First-principles data

Task: estimate the r²SCAN result for a Ga atom (bonded to 4 O at 1.82 to 1.92 Å) in amorphous 1:3:2 indium-gallium-zinc oxide (defect-free, quenched sample 7) (remark: such values missed their lab check; a learned potential made the glass).
Answer: ⁷¹Ga quadrupolar coupling constant C_Q 20.4 MHz and EFG asymmetry parameter η 0.12

Q: What does ωB97M-V//ωB97X-D3(BJ) give for the splitting of Te(SiH₃)₂⁺ in vacuum into neutral Te(SiH₃) and the SiH₃ cation (remark: not checked against measurements)?
A: The 0 K dissociation energy is 2.47 eV.

Task: estimate the r²SCAN result for monoclinic (P21/c) Hf0.5Zr0.5O2 with Er on 12.5% of the cation sites and compensating vacancies on 3.12% of the O sites (stress-free, one quasi-random Hf14Zr14Er4O62 cell) (remark: not checked against measurements; 4f levels left out).
Answer: calculated electronic band gap (counting any defect levels) 4.08 eV

Task: estimate the scalar-relativistic MP2 result for the sodium–krypton neutral-atom pair in isolation (lowest electronic state found, classical scattering by the repulsive part of the potential, by centre-of-mass energy) (remark: not checked against measurements).
Answer: σm at 100 eV 3.34 Å², σm at 300 eV 1.85 Å², σm at 1000 eV 0.906 Å² and σm at 3000 eV 0.408 Å²

Q: What does RPBE give for diffusion of silicon atoms along the Σ9 coincidence-site-lattice symmetric tilt boundary (221)[1-10] in fcc aluminum (remark: the same calculation in r2SCAN missed its lab check)?
A: The vacancy-mediated migration barrier of substitutional Si on Al sites along [1-10], as an Si–vacancy pair is 0.31 eV, the vacancy-mediated migration barrier of substitutional Si on Al sites along [11-4], as an Si–vacancy pair is 0.56 eV, the Em of the Si interstitial/interstitialcy along [1-10] is 0.43 eV and the Em of the Si interstitial/interstitialcy along [11-4] is 0.76 eV.

Task: estimate the r²SCAN result for an O atom (neighbours Ga at 1.86 Å (which has 5 O), In at 2.08 Å (5 O), In at 2.08 Å (5 O)) in amorphous 1:2:1 indium-gallium-zinc oxide (defect-free, quenched sample 2) (remark: not checked against measurements; a learned potential made the glass).
Answer: O 1s binding energy shift in the initial-state approximation, relative to the O mean in the pristine film -0.28 eV

Q: What does LDA give for wz-AlN with a cation-site Sc concentration of 41.7% ((0001) film at -2% biaxial strain, one quasi-random Al28Sc20N48 cell, single domain) (remark: not checked against measurements)?
A: The elastic constant C11 is 306 GPa, the elastic constant C12 is 166 GPa, the elastic constant C13 is 148 GPa, the elastic constant C33 is 196 GPa and the elastic constant C44 is 87 GPa.

Q: What does r2SCAN+rVV10//rev-vdW-DF2 give for the reaction CH2C(O)CHC(C)O* → CHC(O)CHC(C)O* + H* on Rh(211) (remark: the same calculation in rev-vdW-DF2 missed its lab check; the slab's lower magnetic state isn't used)?
A: The reaction barrier measured from the adsorbed reactant is 0.85 eV.

Q: What does HSE06 give for a Tiᵢ center in monoclinic hafnium(IV) oxide (charge +1, spin 1/2, about Ci symmetry, nucleus: Hf with 7 O at 2.05 to 2.24 Å, 2.96 Å from the atom with the most spin, mean of 2 alike) (remark: hardly checked against measurements for such a metal; the isotropic part lacks core polarization)?
A: The A_iso(¹⁷⁷Hf) is -7.40 MHz and the dipolar ¹⁷⁷Hf hyperfine coupling constant T (A∥ = a_iso + 2T) is 1.23 MHz.

Q: What does DLPNO-CCSD(T)/CBS//B3LYP-D4 plus ωB97M-V/SMD solvation with no outer waters and a literature proton hydration energy give for the ionization equilibrium [MoO₃(OH)]⁻ ⇌ H⁺ + [MoO₄]²⁻ in water (remark: the same calculation in ωB97M-V/SMD missed its lab check; the method's mean absolute error on like measurements is 4.4 log units)?
A: The pK_a at 25 °C is 12.2.

Q: What does r2SCAN+rVV10//rev-vdW-DF2 give for the Br-transfer step from adsorbed SiH₂Br to the Mo(321) surface, SiH₂Br* → SiH₂* + Br* (remark: not checked against measurements)?
A: The reaction energy with each species adsorbed separately is -1.59 eV.

Q: What does r²SCAN give for an O atom (bonded to 3 In and 1 Zn; to 2 In and 2 Zn without the defect; 2.75 Å from the defect) at interstitial H (charge -1; as H on metal; nearest metals In at 1.8 Å, In at 2.0 Å, In at 2.9 Å, Zn at 3.0 Å and Zn at 3.0 Å) in amorphous 1:1:2 indium-gallium-zinc oxide (remark: such values missed their lab check; a learned potential made the glass; usually not the lowest form at this charge; includes a lasting rearrangement of the glass)?
A: The electric quadrupole coupling constant C_Q of the O-17 nucleus is -2.93 MHz and the EFG asymmetry parameter η is 0.80.

Q: What does rev-vdW-DF2 give for the reaction H2* → 2 H* on Al-terminated Al3Ta(110) (remark: not checked against measurements)?
A: The reaction energy with each species adsorbed separately is 0.18 eV.

Task: estimate the rev-vdW-DF2//r2SCAN+rVV10 result for tetrakis(tert-butoxo)hafnium adsorbed on a full inhibitor layer of ethanol (bound by EtOH → C2H5O* + ½ H2; 4.7 per nm²), less one molecule per cell, on bare Cu(111) surface (1.48 nm² cell) (remark: not checked against measurements).
Answer: molecular adsorption energy (negative if bound) -0.77 eV

Q: What does HSE06 ΔSCF on r2SCAN geometries give for As on Si's site next to Sn on Si's site in diamond cubic Si (Fd-3m) (charge +1, atom: Sn with 3 Si at 2.53 Å and 1 As at 2.61 Å, part of the defect) (remark: such values missed their lab check, which had only other elements; one k-point can split like atoms by about 0.3 eV)?
A: The Sn 3d core-level binding energy shift relative to substitutional Sn on the Si site in charge state 0 is 0.71 eV.

Q: What does optB88-vdW//rev-vdW-DF2 give for CN(ads) → C(ads) + N(ads) on RhAl(110) with Al/Rh termination (remark: the same calculation in rev-vdW-DF2 missed its lab check)?
A: The reaction barrier measured from the adsorbed reactant is 2.66 eV.